DFT results

## alpha-MoSi<sub>2</sub>
DFT-PBE results
B<sub>0</sub>: 205 GPa
expt.: bulk modulus 188.7 GPa (tetragonal, 298 K, sample density 5.966 g/cm3, about 95% dense)

## Ag<sub>6</sub>AlSb in Pmm2, #25
PET-OMAD-S (machine-learned potential) results
B<sub>0</sub>: 97 GPa

## Li<sub>3</sub>NbS<sub>4</sub> in P-43m, #215
PET-MAD-S 1.6 (machine-learned potential) results
B<sub>0</sub>: 12 GPa

## NbZrSi<sub>2</sub>O<sub>8</sub> in I-4m2, #119
MACE-MPA-0 (machine-learned potential) results
B<sub>0</sub>: 197 GPa

## AgCuAl<sub>2</sub> in Imm2, #44
PET-OMat-S (machine-learned potential) results
B<sub>0</sub>: 98 GPa

## wurtzite GaSb
DFT (LDA) results
B<sub>0</sub>: 56 GPa
expt.: GaSb (F-43m): bulk modulus 56.43 GPa

## Ga<sub>3</sub>AlP<sub>2</sub>Sb<sub>2</sub> in Pmm2, #25
SevenNet-0 (machine-learned potential) results
B<sub>0</sub>: 56 GPa

## ordered Ge<sub>0.875</sub>Sn<sub>0.125</sub> in Pmn2<sub>1</sub>, #31
DFT-r2SCAN results
B<sub>0</sub>: 64 GPa

## α-Ti in P63/mmc
CHGNet 0.3.0 (machine-learned potential) results
B<sub>0</sub>: 82 GPa
expt.: bulk modulus 105 GPa (polycrystal, 298 K)

## rock-salt BaO in Fm-3m
MACE-MPA-0+D3(BJ) (machine-learned potential) results
B<sub>0</sub>: 69 GPa
expt.: bulk modulus 72 GPa (rock salt, 280 K, adiabatic, Hill average of single-crystal constants, ultrasonic pulse)

## FeCoPd in Imm2, #44
EAM (force field) results
B<sub>0</sub>: 172 GPa

## NiTiF<sub>6</sub> in Fm-3m, #225, on the lattice of NiZrF6
DFT-PBE results
B<sub>0</sub>: 46 GPa

## ordered MgS<sub>0.5</sub>Se<sub>0.5</sub> in P-4m2, #115
DFT-PBEsol results
B<sub>0</sub>: 52 GPa

## ordered Zr<sub>0.2</sub>Ti<sub>0.8</sub>N in I4/m, #87
MACE-MPA-0 (machine-learned potential) results
B<sub>0</sub>: 245 GPa

## Co<sub>3</sub>RhAl<sub>4</sub> in Im-3m, #229
PET-OMat-S (machine-learned potential) results
B<sub>0</sub>: 176 GPa

## Cu2GaAlO4 in P-3m1
SevenNet-0 (machine-learned potential) results
B<sub>0</sub>: 164 GPa

## In2PSb in Pmn21
PET-MAD-S 1.6 (machine-learned potential) results
B<sub>0</sub>: 52 GPa

## NbVCo<sub>3</sub>Cu<sub>3</sub> in P-4m2, #115
SevenNet-l3i5 (machine-learned potential) results
B<sub>0</sub>: 216 GPa

## TaTi3Si4 in Pmmm
PET-OMAD-S (machine-learned potential) results
B<sub>0</sub>: 141 GPa

## cubic perovskite KMnF<sub>3</sub> in Pm-3m, #221
PET-OMat-S (machine-learned potential) results
B<sub>0</sub>: 61 GPa
expt.: bulk modulus 64.89 GPa (cubic perovskite, 298 K, adiabatic, from single-crystal elastic constants, ultrasonic pulse)

## Mo<sub>2</sub>WN<sub>3</sub> in P-6m2, #187
PET-OMat-S (machine-learned potential) results
B<sub>0</sub>: 350 GPa

## In5AlP6 in P3m1
PET-MAD-S 1.6 (machine-learned potential) results
B<sub>0</sub>: 67 GPa

## CdInAlO<sub>4</sub> in R3m, #160
MACE-MPA-0 (machine-learned potential) results
B<sub>0</sub>: 144 GPa

## HfS<sub>2</sub> in P2<sub>1</sub>/c, #14
SevenNet-0 (machine-learned potential) results
B<sub>0</sub>: 65 GPa
expt.: HfS2 (P-3m1): bulk modulus 31.9 GPa

## GdGaAl<sub>2</sub>O<sub>6</sub> in R3, #146
MACE-MPA-0+D3(BJ) (machine-learned potential) results
B<sub>0</sub>: 185 GPa

## NbPtSi<sub>2</sub> in Pmmm, #47
PET-OMAD-S (machine-learned potential) results
B<sub>0</sub>: 200 GPa

## In<sub>2</sub>GaPAs<sub>2</sub> in P3m1, #156
PET-MAD-S 1.6 (machine-learned potential) results
B<sub>0</sub>: 61 GPa

## Ta2MoCN2 in Amm2
PET-OMat-S (machine-learned potential) results
B<sub>0</sub>: 304 GPa

## GaAlAs2 in P-4m2
DFT-PBEsol results
B<sub>0</sub>: 71 GPa

## NaCsGeCl<sub>6</sub> in F-43m, #216
PET-MAD-S 1.6 (machine-learned potential) results
B<sub>0</sub>: 18 GPa

## NbSi5C6 in P3m1
GFN1-xTB (tight binding) results
B<sub>0</sub>: 182 GPa

## HfTi2V2N5 in R3m
MACE-MPA-0 (machine-learned potential) results
B<sub>0</sub>: 239 GPa